Simulation summary

Formula & Case & Method & Remark & min. E_seg, E(most stable segregation site) − E(most stable site in bulk Rh) [eV] \\
\hline
zinc-containing Σ = 7 (321)[-111] symmetrical tilt boundary in face-centred cubic Rh & 1.23 solute atoms per nm² & DFT-PBEsol & the same calculation in r2SCAN missed its lab check & -0.22 \\